Computed values

* Ca2Mg3Ag (P63/mmc), Hg_Ag, 1 in 6: HSE06 substitution energy E_sub -0.5 eV
* MoTlOCl4, 2D slab: PBEsol valence band maximum below the vacuum level 5.9 eV
* UBi2O6 (P-3m1), (11-20) slab, 5.8 Å film: PBEsol surface energy γ 0.6 J m⁻²
* Nb12Al3Sn (Pmmm), neutral Nb vacancy (site 2 of 5), 32-atom cell: r2SCAN maximum atomic displacement in the host lattice 0.126 angstrom
* Sr3Ca5Ni2S12 (R32): PBEsol theoretical band-gap energy 0.3 eV
* W2S3Te (Cm), sheet, 2 layers: HSE06+D3(BJ) (remark: doubtful) electron affinity χ 5.2 eV
* SrNi4SbAs2 (P4/mmm), H_i^0, 32-atom cell, from the pure elements: MACE-MPA-0 (machine-learned potential) E_form 0.3 eV
* SrCaMg4Al4N8 (P1): DD-RSH-CAM photon energy at which the absorption coefficient reaches 10 μm⁻¹ 4.848 eV, reflectivity at 589 nm 13.06 %, refractive index at 589 nm 2.132, extinction coefficient at 589 nm 0.000, refractive index at 193 nm 2.635, extinction coefficient at 193 nm 1.032
* ZnInF6 (R-3), (11-20) slab, 5.3 Å film: r2SCAN surface energy γ 0.5 J m⁻²
* ZnCd5Be2S4Te4 (Cm): HSE06 mixing energy relative to Cd3BeS2Te2 and Zn3BeS2Te2 in the Pm structure -9.376 meV atom⁻¹
* NaFeH3 (P63/mmc), (11-20) surface, 10.0 Å film: PBEsol vertical distance between the film's topmost and bottommost nuclei 9.504 angstrom, shortest interatomic distance d_min 1.670 angstrom
* Pt2Pd8Bi (C2/m): r2SCAN unit-cell edge length a 14.37 angstrom, b lattice parameter 3.998 angstrom, length of lattice vector c 6.204 angstrom, density 13.94 g/cm^3, mean nearest-neighbor separation 2.759 angstrom, β (conventional cell) 104.2 deg
* B2 ruthenium monosilicide, Rh_Si, 1 in 16: optB88-vdW (remark: doubtful: it includes the strain energy of another functional's geometry) substitution energy E_sub 1.8 eV
* Fe4Co2SnSi (P-4m2): PBEsol magnetic moment per atom 1.3 μ_B/atom
* MgZr3Ti2 (P4/mmm), (110) slab, 6.4 Å film: r2SCAN mean nearest-neighbor separation 2.932 angstrom, vertical distance between the film's topmost and bottommost nuclei 4.383 angstrom, shortest interatomic distance d_min 2.845 angstrom
* Co6Ga5Ge (Cmmm), V_Co^0 (next to 6 Co, 6 Ga and 2 Ge), 36-atom cell: r2SCAN mean outward relaxation of the nearest neighbours around the defect -0.019 angstrom, maximum atomic displacement in the host lattice 0.080 angstrom
* Y4SiSb2 (I-42d), Bi_Sb, 1 in 8: PET-OMat-S (machine-learned potential) substitution energy E_sub 0.7 eV
* Cs2ScAgF6 (Fm-3m): r2SCAN Hill-averaged shear modulus G_H 15.44 GPa, Young's modulus (Voigt–Reuss–Hill average) 42.00 GPa, ν_VRH 0.360, longitudinal wave speed c_L in a polycrystal 3.803 km s⁻¹, polycrystalline shear wave velocity 1.777 km s⁻¹, Debye temperature (elastic) 226.9 K
* Fe2AlGe (Pm-3m), Ga_Ge (site 1 of 2), 1 in 8: MACE-MPA-0 (machine-learned potential) substitution energy E_sub -0.1 eV
* CrMn2Ni (P4/mmm), (110) slab, 6.1 Å film: PBEsol (remark: doubtful) mean nearest-neighbor separation 2.410 angstrom, vertical distance between the film's topmost and bottommost nuclei 4.203 angstrom, shortest interatomic distance d_min 2.370 angstrom
* Al5P3Sb2 (Imm2), Sb_i^0, 50-atom cell: r2SCAN+D4 theoretical widest DOS gap near the Fermi level E_F 0.666 eV, theoretical HOMO-LUMO energy gap ΔE_HL 0.000 eV
* SrMg2Rh (R3m), Cd_Mg (site 1 of 2), 1 in 16: r2SCAN unit-cell edge length a 4.603 angstrom, length of lattice vector c 16.93 angstrom, mean distance between the dopant and its 6 nearest neighbours 2.835 angstrom, volumetric strain based on volume per atom -0.321 %
* Ni2PtF8 (C2/m), (001) slab, 12.5 Å film: HSE06 (remark: not the ground state) highest spin moment of any atom 1.802 μB
* TaWMoSe6 (Cm), sheet, 1 layer: rVV10 DOS near E_F (about ±0.2 eV) 0.515 states/eV per atom
* MgLa2Zn (Fm-3m): PET-MAD-S 1.6 (machine-learned potential) formation energy from the elements -0.2 eV atom⁻¹
* Mg2SSe (I-42d), (110) surface, 12.3 Å film: PBEsol+D3 theoretical E_g^dir 2.992 eV
* AlIn2GaSe2S2 (Cm): PET-MAD-S 1.6+D3(BJ) (machine-learned potential) atomic volume 24 Å³ per atom
* CuHg2GaTeS3 (Cm): r2SCAN atomic volume 24 Å³ per atom
* Al4As3Sb (Pm): PBEsol orientationally averaged effective hole mass (harmonic average) 0.256 m0
* MgHfO3 (magnesium hafnate) (R-3), (10-11) slab, 13.1 Å film: PBEsol electron affinity χ 2.5 eV
* ZrTaCoSi2 (I-4m2): HSE06 magnetic moment per atom 0.4 μ_B/atom
* Ru5Pt4 (I4/mmm): r2SCAN DOS near E_F (about ±0.4 eV) 0.911 states/eV per atom